{"formula": "amorphous InGaZnO4 of low density (4.75 g/cm³)", "case": "Ga atom (neighbours O at 1.82, 1.84, 1.88 and 1.89 Å; nearest metal In at 2.79 Å; 4.7 Å from the defect) at an O vacancy (charge +1; the missing O was bonded to 3 In and 1 Ga; nearest metals In at 2.0 Å, In at 2.3 Å, In at 2.5 Å, Ga at 2.7 Å and Zn at 3.5 Å)", "xc": "r²SCAN", "remark": "a learned potential made the glass; this form is never the stable one in HSE06", "s-orbital spin population in the atom's PAW sphere [electrons]": 0.004, "p component of the local spin magnetization in the PAW sphere [electrons]": 0.003, "local d spin magnetization in the PAW sphere [electrons]": 0.001}
{"formula": "amorphous gallium-zinc oxide (1:1 Ga:Zn)", "case": "O atom (neighbours Ga at 1.87 Å (which has 3 O), Ga at 1.90 Å (5 O), Zn at 1.99 Å (5 O), Zn at 2.44 Å (4 O); 2.66 Å from the defect) at an O vacancy (charge +1; the missing O was bonded to 1 Ga and 2 Zn; nearest metals Ga at 1.5 Å, Zn at 2.1 Å, Zn at 2.2 Å, Ga at 2.9 Å and Ga at 3.2 Å)", "xc": "r²SCAN", "remark": "a learned potential made the glass; this form is never the stable one in HSE06", "s-orbital spin population in the atom's PAW sphere [electrons]": 0.009, "p component of the local spin magnetization in the PAW sphere [electrons]": 0.089}
{"formula": "amorphous gallium-zinc oxide (5:1 Ga:Zn)", "case": "Ga atom (neighbours O at 1.78, 1.82, 1.88 and 1.88 Å; nearest metal Ga at 2.98 Å; 4.59 Å from the defect) at an O vacancy (charge +1; the missing O was bonded to 2 Ga and 1 Zn; nearest metals Ga at 1.9 Å, Ga at 1.9 Å, Zn at 2.6 Å, Ga at 3.1 Å and Ga at 3.3 Å)", "xc": "HSE06 on r²SCAN geometries", "remark": "a learned potential made the glass; this form is never the stable one in HSE06", "s-orbital spin population in the atom's PAW sphere [electrons]": 0.003, "p component of the local spin magnetization in the PAW sphere [electrons]": 0.005, "local d spin magnetization in the PAW sphere [electrons]": 0.001}
{"formula": "amorphous gallium-zinc oxide (1:5 Ga:Zn)", "case": "Zn atom (neighbours O at 1.88, 1.96, 2.09 and 2.15 Å; nearest metal Zn at 2.66 Å; 4.24 Å from the defect) at interstitial H (charge 0; as H on metal; nearest metals Zn at 1.7 Å, Zn at 1.8 Å, Zn at 2.4 Å, Zn at 2.7 Å and Zn at 3.4 Å)", "xc": "r²SCAN", "remark": "a learned potential made the glass; the structure isn't a minimum in HSE06; this form is never the stable one in HSE06", "s-orbital spin population in the atom's PAW sphere [electrons]": -0.002, "p component of the local spin magnetization in the PAW sphere [electrons]": 0.003, "local d spin magnetization in the PAW sphere [electrons]": 0.009}
{"formula": "amorphous In-Zn oxide (In:Zn = 1:1)", "case": "In atom (neighbours O at 2.10, 2.16, 2.17, 2.20 and 2.21 Å; nearest metal Zn at 3.05 Å; 2.19 Å from the defect) at an O vacancy (charge +1; the missing O was bonded to 3 In; nearest metals In at 2.2 Å, In at 2.2 Å, In at 2.4 Å, Zn at 3.2 Å and Zn at 3.4 Å)", "xc": "HSE06 on r²SCAN geometries", "remark": "a learned potential made the glass; it may ionize in a larger cell; this form is never the stable one in HSE06", "s-orbital spin population in the atom's PAW sphere [electrons]": 0.038, "p component of the local spin magnetization in the PAW sphere [electrons]": 0.025, "local d spin magnetization in the PAW sphere [electrons]": 0.006}
{"formula": "amorphous In-Ga-Zn-O (In:Ga:Zn = 1:1:2)", "case": "O atom (neighbours Zn at 1.84 Å (which has 3 O), Zn at 1.97 Å (4 O), Zn at 1.98 Å (5 O); 3.31 Å from the defect) at an O vacancy (charge +1; the missing O was bonded to 2 In and 2 Zn; nearest metals Zn at 2.0 Å, In at 2.1 Å, In at 2.3 Å, Zn at 2.4 Å and In at 3.2 Å)", "xc": "HSE06 on r²SCAN geometries", "remark": "a learned potential made the glass; this form is never the stable one in HSE06", "s-orbital spin population in the atom's PAW sphere [electrons]": 0.003, "p component of the local spin magnetization in the PAW sphere [electrons]": 0.046}
{"formula": "amorphous In-Ga-Zn-O (In:Ga:Zn = 1:3:2)", "case": "Zn atom (neighbours O at 1.90, 1.95 and 2.09 Å; nearest metal Zn at 2.82 Å; 1.38 Å from the defect) at an O vacancy holding one H (charge 0; as H on metal; the missing O was bonded to 1 Ga and 3 Zn; nearest metals Zn at 1.4 Å, Ga at 1.8 Å, Ga at 3.2 Å, Zn at 3.4 Å and Ga at 3.6 Å)", "xc": "HSE06 on r²SCAN geometries", "remark": "a learned potential made the glass; this form is never the stable one in HSE06", "s-orbital spin population in the atom's PAW sphere [electrons]": 0.034, "p component of the local spin magnetization in the PAW sphere [electrons]": 0.036, "local d spin magnetization in the PAW sphere [electrons]": 0.007}
{"formula": "amorphous indium-zinc oxide (1:3 In:Zn)", "case": "O atom (neighbours Zn at 1.96 Å (which has 4 O), Zn at 2.01 Å (4 O), Zn at 2.12 Å (5 O), In at 2.21 Å (6 O); H at 2.19 Å; 2.19 Å from the defect) at interstitial H (charge 0; as H on metal; nearest metals Zn at 1.9 Å, Zn at 2.2 Å, Zn at 2.7 Å, Zn at 2.7 Å and Zn at 2.9 Å)", "xc": "HSE06 on r²SCAN geometries", "remark": "a learned potential made the glass; this form is never the stable one in HSE06", "s-orbital spin population in the atom's PAW sphere [electrons]": 0.008, "p component of the local spin magnetization in the PAW sphere [electrons]": 0.131}
{"formula": "amorphous In-Ga-Zn-O (In:Ga:Zn = 1:3:6)", "case": "O atom (neighbours Ga at 1.85 Å (which has 4 O), Ga at 1.86 Å (3 O), Zn at 1.89 Å (4 O); 3.05 Å from the defect) at an O vacancy holding one H (charge 0; as H on metal; the missing O was bonded to 2 Ga and 2 Zn; nearest metals Zn at 1.8 Å, Zn at 2.2 Å, Ga at 2.7 Å, Ga at 3.1 Å and Ga at 3.4 Å)", "xc": "LAK on r²SCAN geometries", "remark": "a learned potential made the glass; this form is never the stable one in HSE06", "s-orbital spin population in the atom's PAW sphere [electrons]": 0.009, "p component of the local spin magnetization in the PAW sphere [electrons]": 0.062}
{"formula": "non-crystalline Ga2O3", "case": "Ga atom (neighbours O at 1.79, 1.81, 1.81 and 1.97 Å; nearest metal Ga at 2.84 Å; 2.7 Å from the defect) at interstitial H (charge 0; as unbonded H; nearest metals Ga at 2.4 Å, Ga at 2.7 Å, Ga at 2.8 Å, Ga at 2.9 Å and Ga at 3.0 Å)", "xc": "LAK on r²SCAN geometries", "remark": "a learned potential made the glass; this form is never the stable one in HSE06", "s-orbital spin population in the atom's PAW sphere [electrons]": -0.001, "p component of the local spin magnetization in the PAW sphere [electrons]": -0.003, "local d spin magnetization in the PAW sphere [electrons]": 0.000}
{"formula": "amorphous indium-gallium oxide (1:2 In:Ga)", "case": "O atom (neighbours Ga at 1.82 Å (which has 3 O), In at 2.13 Å (6 O), In at 2.13 Å (5 O); 2.86 Å from the defect) at an O vacancy (charge +1; the missing O was bonded to 2 In and 1 Ga; nearest metals Ga at 1.7 Å, In at 2.0 Å, In at 2.3 Å, Ga at 3.4 Å and Ga at 3.4 Å)", "xc": "HSE06 on r²SCAN geometries", "remark": "a learned potential made the glass; this form is never the stable one in HSE06", "s-orbital spin population in the atom's PAW sphere [electrons]": 0.006, "p component of the local spin magnetization in the PAW sphere [electrons]": 0.053}
{"formula": "amorphous In-Ga-Zn oxide (In:Ga:Zn = 4:2:3)", "case": "In atom (neighbours O at 2.13, 2.20, 2.21, 2.26, 2.26 and 2.33 Å; nearest metal Zn at 3.10 Å; 4.94 Å from the defect) at an O vacancy (charge +1; the missing O was bonded to 3 In and 1 Zn; nearest metals Zn at 2.0 Å, In at 2.1 Å, In at 2.5 Å, In at 3.0 Å and Zn at 3.6 Å)", "xc": "LAK on r²SCAN geometries", "remark": "a learned potential made the glass; it may ionize in a larger cell; this form is never the stable one in HSE06", "s-orbital spin population in the atom's PAW sphere [electrons]": 0.006, "p component of the local spin magnetization in the PAW sphere [electrons]": 0.003, "local d spin magnetization in the PAW sphere [electrons]": 0.001}
{"formula": "amorphous In-Ga-Zn-O (In:Ga:Zn = 2:1:1)", "case": "In atom (neighbours O at 2.06, 2.12, 2.16, 2.18 and 2.29 Å; nearest metal In at 3.07 Å; 2.04 Å from the defect) with the most spin in its sphere at an O vacancy (charge +1; the missing O was bonded to 3 In and 1 Zn; nearest metals In at 2.0 Å, Zn at 2.1 Å, In at 2.3 Å, In at 2.3 Å and In at 3.7 Å)", "xc": "r²SCAN", "remark": "a learned potential made the glass; it may ionize in a larger cell; this form is never the stable one in HSE06", "s-orbital spin population in the atom's PAW sphere [electrons]": 0.042, "p component of the local spin magnetization in the PAW sphere [electrons]": 0.029, "local d spin magnetization in the PAW sphere [electrons]": 0.008}
{"formula": "amorphous In-Ga-Zn-O (In:Ga:Zn = 1:2:1)", "case": "O atom (neighbours Ga at 1.82 Å (which has 3 O), Ga at 1.91 Å (5 O), Zn at 1.94 Å (4 O); 3.12 Å from the defect) at an O vacancy (charge +1; the missing O was bonded to 1 In, 1 Ga and 1 Zn; nearest metals Ga at 1.9 Å, Zn at 2.3 Å, In at 2.5 Å, Ga at 3.2 Å and Zn at 3.2 Å)", "xc": "HSE06 on r²SCAN geometries", "remark": "a learned potential made the glass; this form is never the stable one in HSE06", "s-orbital spin population in the atom's PAW sphere [electrons]": 0.008, "p component of the local spin magnetization in the PAW sphere [electrons]": 0.038}
{"formula": "amorphous In-Ga-Zn oxide (In:Ga:Zn = 2:1:3)", "case": "In atom (neighbours O at 2.05, 2.08 and 2.20 Å; nearest metal Zn at 3.00 Å; 1.89 Å from the defect) with the most spin in its sphere at an O vacancy (charge +1; the missing O was bonded to 2 In and 2 Zn; nearest metals In at 1.9 Å, Zn at 2.1 Å, In at 2.4 Å, Zn at 2.5 Å and Zn at 3.5 Å)", "xc": "HSE06 on r²SCAN geometries", "remark": "a learned potential made the glass; this form is never the stable one in HSE06", "s-orbital spin population in the atom's PAW sphere [electrons]": 0.118, "p component of the local spin magnetization in the PAW sphere [electrons]": 0.085, "local d spin magnetization in the PAW sphere [electrons]": 0.008}
{"formula": "amorphous Ga-Zn oxide (Ga:Zn = 2:1)", "case": "Ga atom (neighbours O at 1.81, 1.84, 1.86 and 1.86 Å; nearest metal Zn at 3.12 Å; 4.67 Å from the defect) at an O vacancy (charge +1; the missing O was bonded to 2 Ga and 1 Zn; nearest metals Zn at 1.6 Å, Ga at 1.7 Å, Ga at 3.1 Å, Ga at 3.3 Å and Ga at 3.3 Å)", "xc": "HSE06 on r²SCAN geometries", "remark": "a learned potential made the glass; this form is never the stable one in HSE06", "s-orbital spin population in the atom's PAW sphere [electrons]": 0.002, "p component of the local spin magnetization in the PAW sphere [electrons]": 0.002, "local d spin magnetization in the PAW sphere [electrons]": 0.001}